Computed values

1. tausonite (strontium titanate), substitutional hydrogen on the oxygen site (HO), in the growth that favours it most, with chemical potentials relative to the elements of -0.71 eV for H and -5.39 eV for O: r2SCAN with HSE06 band edges + a hydrogenic model with r2SCAN's band mass (remark: not checked against measurements) ΔE_f(q = 0) with the Fermi energy at the VBM -0.22 eV
2. tetragonal ordered Ge₀.₂₅Si₀.₇₅ [P4̄m2], substitutional nickel on the silicon site (NiSi), an ordered alloy, on the 1c site with 4 Si neighbours at a mean 2.36 Å, in the growth that favours it most, with chemical potentials relative to the elements of -1.05 eV for Ni and 0 eV for Si: r2SCAN with HSE06 band edges (remark: not checked against measurements) ΔE_f(q = 0) with the Fermi energy at the VBM 2.73 eV, ΔE_f(q = -1) with the Fermi energy at the VBM 3.26 eV, defect formation energy E^f for a mid-gap Fermi level 2.73 eV
3. 3R-MoS2 [R3m], Al on Mo's site, in the growth that favours it most, with chemical potentials relative to the elements of -3.15 eV for Al and -2.97 eV for Mo: r2SCAN+rVV10 with HSE06 band edges (remark: not checked against measurements) ΔE_f(q = +1) with the Fermi energy at the VBM 3.70 eV, ΔE_f(q = 0) with the Fermi energy at the VBM 3.29 eV, ΔE_f(q = -1) with the Fermi energy at the VBM 3.67 eV, ΔE_f(q = -2) with the Fermi energy at the VBM 4.53 eV, defect formation energy E^f for a mid-gap Fermi level 2.96 eV
4. rhombohedral Pb₂ZrTiO₆ (PZT 50/50) [R3m], substitutional tantalum on the zirconium site (TaZr), in the growth that favours it most, with chemical potentials relative to the elements of -5.25 eV for Ta and -6.26 eV for Zr: r2SCAN with HSE06 band edges (remark: not checked against measurements) ΔE_f(q = +1) with the Fermi energy at the VBM -2.30 eV, defect formation energy E^f for a mid-gap Fermi level -0.36 eV
5. monoclinic arsenic triselenide [P2₁/c], zinc interstitial (Znᵢ), in the growth that favours it most, with chemical potentials relative to the elements of -1.43 eV for Zn: r2SCAN+rVV10 with HSE06 band edges (remark: a lower state may be missing; not checked against measurements) ΔE_f(q = +2) with the Fermi energy at the VBM -0.23 eV, ΔE_f(q = +1) with the Fermi energy at the VBM 1.00 eV, ΔE_f(q = 0) with the Fermi energy at the VBM 2.14 eV, defect formation energy E^f for a mid-gap Fermi level 1.77 eV
6. alpha-tellurium dioxide [P4₁2₁2], substitutional boron on the tellurium site (BTe), in the growth that favours it most, with chemical potentials relative to the elements of -4.7 eV for B and -0.97 eV for Te: r2SCAN with HSE06 band edges (remark: not checked against measurements) ΔE_f(q = +1) with the Fermi energy at the VBM 1.57 eV, ΔE_f(q = 0) with the Fermi energy at the VBM 3.13 eV, ΔE_f(q = -1) with the Fermi energy at the VBM 3.26 eV, ΔE_f(q = -2) with the Fermi energy at the VBM 7.26 eV, defect formation energy E^f for a mid-gap Fermi level 1.17 eV
7. cubic CaF₂ (calcium fluoride) [Fm3̄m], substitutional boron on the fluorine site (BF), in the growth that favours it most, with chemical potentials relative to the elements of -0.58 eV for B and -6.36 eV for F: r2SCAN with HSE06 band edges (remark: an unsure finite-size correction; not checked against measurements) ΔE_f(q = +3) with the Fermi energy at the VBM -10.72 eV, ΔE_f(q = -3) with the Fermi energy at the VBM 30.93 eV, ΔE_f(q = -4) with the Fermi energy at the VBM 40.22 eV
8. B-tantalum pentoxide, substitutional magnesium on the tantalum site (MgTa), in the growth that favours it most, with chemical potentials relative to the elements of -5.48 eV for Mg and -8.07 eV for Ta: r2SCAN with HSE06 band edges (remark: not checked against measurements) ΔE_f(q = +1) with the Fermi energy at the VBM 3.79 eV, ΔE_f(q = 0) with the Fermi energy at the VBM 5.07 eV, ΔE_f(q = -3) with the Fermi energy at the VBM 9.33 eV, defect formation energy E^f for a mid-gap Fermi level 2.22 eV
9. ferroelectric orthorhombic hafnium oxide, substitutional selenium on the oxygen site (SeO), on the 4a site with 3 Hf + 1 O neighbours at a mean 2.21 Å, in the growth that favours it most, with chemical potentials relative to the elements of 0 eV for Se and -3.35 eV for O: r2SCAN with HSE06 band edges (remark: not checked against measurements) ΔE_f(q = +3) with the Fermi energy at the VBM -1.29 eV, ΔE_f(q = +2) with the Fermi energy at the VBM -0.45 eV, ΔE_f(q = +1) with the Fermi energy at the VBM 1.63 eV, ΔE_f(q = 0) with the Fermi energy at the VBM 3.58 eV, defect formation energy E^f for a mid-gap Fermi level 3.58 eV
10. B-niobium pentoxide [C2/c], substitutional phosphorus on the oxygen site (PO), on the 4e site with 2 Nb neighbours at a mean 1.93 Å, in the growth that favours it most, with chemical potentials relative to the elements of -1 eV for P and -3.19 eV for O: r2SCAN with HSE06 band edges (remark: not checked against measurements) ΔE_f(q = +5) with the Fermi energy at the VBM -12.32 eV, ΔE_f(q = +2) with the Fermi energy at the VBM -2.26 eV
11. rhombohedral ZnInGaO₄ (indium gallium zinc oxide) [R3m], substitutional gadolinium on the indium site (GdIn), in the growth that favours it most, with chemical potentials relative to the elements of -7.92 eV for Gd and -2.98 eV for In: r2SCAN with HSE06 band edges (remark: the guest's 4f shell is frozen; not checked against measurements) ΔE_f(q = 0) with the Fermi energy at the VBM 0.71 eV, defect formation energy E^f for a mid-gap Fermi level 0.71 eV
12. α-aluminum fluoride, substitutional copper on the aluminum site (CuAl), in the growth that favours it most, with chemical potentials relative to the elements of -3.33 eV for Cu and -12.17 eV for Al: r2SCAN with HSE06 band edges (remark: not checked against measurements) ΔE_f(q = 0) with the Fermi energy at the VBM 0.39 eV, ΔE_f(q = -1) with the Fermi energy at the VBM 4.96 eV, defect formation energy E^f for a mid-gap Fermi level -0.29 eV